r2SCAN run on Ca13Rh2 in P-1, (132) surface, ending in Ca13Rh2 over Ca13Rh2 finished: outward displacement of the outermost Rh atoms relative to the slab centre = -0.22 Å
r2SCAN+U run on MoCa2O4 in Pbca, (001)-oriented surface, top layer O, then Ca finished: outward displacement of the outermost O atoms relative to the slab centre = -0.03 Å
r2SCAN run on β-TeO3, (01-12)-oriented surface, top layer half a layer of O, then O and Te finished: outward displacement of the outermost O atoms relative to the slab centre = 0.06 Å
r2SCAN+rVV10 run on Ba2Pt in R-3m, (10-110) surface, ending in Ba over Pt finished: outward displacement of the outermost Ba atoms relative to the slab centre = -0.11 Å
r2SCAN run on MgCa4S5 in Immm, (011)-oriented surface, top layer half a layer of Mg, then S finished: outward displacement of the outermost Mg atoms relative to the slab centre = -0.44 Å
r2SCAN run on V2CrS4 in C2/m, (100)-oriented surface, top layer half a layer of Cr, then S finished: outward displacement of the outermost Cr atoms relative to the slab centre = -0.40 Å
r2SCAN run on TiPrNaO4 in P4/nmm, (001)-oriented surface, top layer Na, then O finished: outward displacement of the outermost Na atoms relative to the slab centre = -0.07 Å
r2SCAN+rVV10 run on SnGa2Te in I-42d, (001)-oriented surface, top layer half a layer of Ga, then SnTe finished: outward displacement of the outermost Ga atoms relative to the slab centre = -1.37 Å
r2SCAN+U run on VZrO4 in P2/c, (11-1)-oriented surface, top layer O, then 2 O finished: outward displacement of the outermost O atoms relative to the slab centre = 0.07 Å
r2SCAN run on FePS in P21/c, (001)-oriented surface, top layer P, then S finished: outward displacement of the outermost P atoms relative to the slab centre = -0.32 Å
r2SCAN run on Ag3SbS4 in Pmn21, (100)-oriented surface, top layer AgS, then AgSbS2 finished: outward displacement of the outermost S atoms relative to the slab centre = 0.04 Å, outward displacement of the outermost Ag atoms relative to the slab centre = -0.80 Å
r2SCAN run on CuEuP in P63/mmc, (10-11)-oriented surface, top layer half a layer of Eu, then Cu finished: outward displacement of the outermost Eu atoms relative to the slab centre = -0.25 Å
r2SCAN run on BaGe in Cmcm, (001) surface, ending in BaGe over BaGe finished: outward displacement of the outermost Ba atoms relative to the slab centre = 0.27 Å, outward displacement of the outermost Ge atoms relative to the slab centre = -0.14 Å
r2SCAN+rVV10 run on MgTe in P42/mnm, (110) surface, ending in half a plane of Mg2Te2 over Mg finished: outward displacement of the outermost Te atoms relative to the slab centre = -0.34 Å, outward displacement of the outermost Mg atoms relative to the slab centre = -0.85 Å
r2SCAN run on PtCaSb in Pnma, (001)-oriented surface, top layer PtSb, then Ca finished: outward displacement of the outermost Sb atoms relative to the slab centre = 0.12 Å, outward displacement of the outermost Pt atoms relative to the slab centre = -0.46 Å
r2SCAN run on TiSr3O5 in I4/mcm, (112)-oriented surface, top layer half a layer of Sr4O2, then 2 O finished: outward displacement of the outermost O atoms relative to the slab centre = 0.01 Å
r2SCAN run on CoMgLa4 in F-43m, (110)-oriented surface, top layer 2 La (out of 5 La), then Co, 3 La (out of 5 La) and Mg finished: outward displacement of the outermost La atoms relative to the slab centre = -0.04 Å
r2SCAN+U run on BaNi2P2O8 in R-3, (0001)-oriented surface, top layer half a layer of Ba, then O finished: outward displacement of the outermost Ba atoms relative to the slab centre = -0.48 Å
r2SCAN run on Sn2PtSr2 in C2/m, (20-1)-oriented surface, top layer Sr, then Sr and Sn finished: outward displacement of the outermost Sr atoms relative to the slab centre = -0.15 Å
r2SCAN run on RuSrF6 in P-1, (1-10)-oriented surface, top layer F, then F and F finished: outward displacement of the outermost F atoms relative to the slab centre = -0.02 Å
r2SCAN+U run on bavsiite (VBaSi2O7), (103)-oriented surface, top layer O, then O, O and BaSiO finished: outward displacement of the outermost O atoms relative to the slab centre = -0.32 Å
r2SCAN run on Ni3MgC in Pm-3m, (111)-oriented surface, top layer half a layer of C, then MgNi3 finished: outward displacement of the outermost C atoms relative to the slab centre = -0.31 Å
r2SCAN run on cubic ZrO2 in Fm-3m, (331) surface, ending in O over Zr finished: outward displacement of the outermost O atoms relative to the slab centre = 0.01 Å
r2SCAN run on ZnSr3O4 in Cmmm, (201)-oriented surface, top layer O, then Sr3ZnO2 finished: outward displacement of the outermost O atoms relative to the slab centre = -0.33 Å
r2SCAN run on AgPd5P in P4/mmm, (101)-oriented surface, top layer half a layer of Pd, then Pd and Pd finished: outward displacement of the outermost Pd atoms relative to the slab centre = -0.16 Å
r2SCAN run on NbEu3O6 in P21/c, (10-1)-oriented surface, top layer O, then O and O finished: outward displacement of the outermost O atoms relative to the slab centre = -0.32 Å
r2SCAN run on BaCuP2O7 in P-1, (01-1) surface, ending in O over O, Ba and CuPO2 finished: outward displacement of the outermost O atoms relative to the slab centre = -0.07 Å
r2SCAN run on RuSc3Si3 in Pnma, (001)-oriented surface, top layer Si, then Sc finished: outward displacement of the outermost Si atoms relative to the slab centre = -0.26 Å
r2SCAN run on Ga6AuCa in P4/mmm, (101)-oriented surface, top layer half a layer of Ca, then Ga finished: outward displacement of the outermost Ca atoms relative to the slab centre = -0.46 Å
r2SCAN run on Rh7Zr3Si4 in C2/m, (112)-oriented surface, top layer RhSi2, then Rh finished: outward displacement of the outermost Si atoms relative to the slab centre = -0.08 Å, outward displacement of the outermost Rh atoms relative to the slab centre = -0.19 Å
r2SCAN run on TaInSrO5 in C2/c, (110)-oriented surface, top layer O, then SrIn, O and O finished: outward displacement of the outermost O atoms relative to the slab centre = -0.06 Å
r2SCAN+rVV10 run on DySb in Fm-3m, (111) surface, ending in half a plane of Dy over Sb finished: outward displacement of the outermost Dy atoms relative to the slab centre = -0.52 Å